When AuCu₂(110) surface in I4/mmm (10.8 Å slab) is calculated with DFT (PBEsol), the DOS near E_F (about ±0.2 eV) is 0.342 states/eV per atom. When NbW₄Mo₅(101) surface in P4/mmm (9.3 Å slab) is calculated with AM05, the DOS near E_F (about ±0.2 eV) is 0.815 states/eV per atom. When Sc₂RuSn(110) surface in P4/mmm (4.5 Å slab) is calculated with SCAN+rVV10, the DOS near E_F (about ±0.2 eV) is 0.677 states/eV per atom. We ran HSE06 hybrid DFT on Ti₅S₄(110) surface in I4/m (19.7 Å slab) and found that its DOS near E_F (about ±0.2 eV) is 0.484 states/eV per atom. We ran DFT (PBEsol) on Ga₅Ge(010) surface in Cmmm (17.9 Å slab) and found that its DOS near E_F (about ±0.2 eV) is 0.408 states/eV per atom. When a (110) thin film of La₃RhAu (thickness t ≈ 12 Å (ordered-cell indices), Y substitution at the outermost La sites) is calculated with HSE06 hybrid DFT, the DOS near E_F (about ±0.2 eV) is 0.843 states/eV per atom. We ran rMS-RPBEl on the (11-20) surface of ZrNb3C3 in R3m (7.9 Å film) and found that its DOS near E_F (about ±0.2 eV) is 0.666 states/eV per atom. When the (100) surface of SrMgAu5 in I-4m2 (7.1 Å film) is calculated with mBEEF, the DOS near E_F (about ±0.2 eV) is 0.327 states/eV per atom. When ScZr₅Rh₆(010) surface in Cmmm (20.7 Å slab) is calculated with mBEEF, the DOS near E_F (about ±0.2 eV) is 0.759 states/eV per atom. We ran DFT (PBEsol) on the (010) surface of La3Co2Ge4 in C2/m (4.2 Å film) and found that its DOS near E_F (about ±0.2 eV) is 0.767 states/eV per atom. We ran HSE06 hybrid DFT on a (101̄0) thin film of Y₃NiIn₅ (thickness t ≈ 13 Å (ordered-cell indices), Tl substitution at the outermost In sites) and found that its DOS near E_F (about ±0.2 eV) is 0.379 states/eV per atom. When MnRu₂As(110) surface in Fm3̄m (4.2 Å slab) is calculated with r2SCAN meta-GGA (remark: doubtful), the DOS near E_F (about ±0.2 eV) is 0.863 states/eV per atom, the spin polarisation near the Fermi level is 54.01 % and the maximum site-projected spin moment is 4.090 μ_B. When NpCu₂Ge₂ in I4/mmm is calculated with PBEsol+SOC, the DOS near E_F (about ±0.2 eV) is 1.173 states/eV per atom, the maximum site-projected spin moment is 3.272 μ_B and the maximum absolute m_orb over all atomic sites is 3.360 μ_B. When it is measured, the ordered moment is 1.2 μB (ThCr2Si2 type, for Np). When a (101̄0) thin film of Sc₃Ir₂In₃ (thickness t ≈ 13 Å (ordered-cell indices)) is calculated with r2SCAN meta-GGA, the DOS near E_F (about ±0.2 eV) is 0.614 states/eV per atom. We ran SOGGA on ScTiPd₂ in P4/mmm and found that its DOS near E_F (about ±0.2 eV) is 1.141 states/eV per atom and its Fermi velocity averaged over the Fermi surface is 3.220 10⁵ m/s. When Ni₄Si(110) surface in I4/m (15.3 Å slab) is calculated with WC, the DOS near E_F (about ±0.2 eV) is 1.223 states/eV per atom. We ran r²SCAN+SOC on NbPt₃Al₂(110) surface in P4/mmm (8.0 Å slab) and found that its DOS near E_F (about ±0.2 eV) is 0.555 states/eV per atom. When TiMo(100) surface in Pmmn (11.1 Å slab) is calculated with HISS, the DOS near E_F (about ±0.2 eV) is 0.778 states/eV per atom. We ran WC on the (100) surface of Nb2CuSi2 in Immm (5.5 Å film) and found that its DOS near E_F (about ±0.2 eV) is 1.127 states/eV per atom. We ran PBEsol+D3(BJ) on a (101) thin film of Ba₄CaZn (thickness t ≈ 8 Å (ordered-cell indices), Sr substitution at the outermost Ba sites) and found that its DOS near E_F (about ±0.2 eV) is 1.622 states/eV per atom. When Ca₅Au₄Ge in P4/mmm is calculated with optB88-vdW, the DOS near E_F (about ±0.2 eV) is 0.580 states/eV per atom. We ran r2SCAN meta-GGA on ScTaRuFe(110) surface in F4̄3m (6.6 Å slab) and found that its DOS near E_F (about ±0.2 eV) is 0.794 states/eV per atom, its spin polarisation near the Fermi level is -30.33 % and its maximum site-projected spin moment is 2.592 μ_B. We ran r²SCAN+SOC on TiIn₃(100) surface in I4/mmm (8.3 Å slab) and found that its DOS near E_F (about ±0.2 eV) is 0.952 states/eV per atom. When Zr₂NbRh(110) surface in P4/mmm (7.0 Å slab) is calculated with DFT (PBEsol), the DOS near E_F (about ±0.2 eV) is 1.513 states/eV per atom.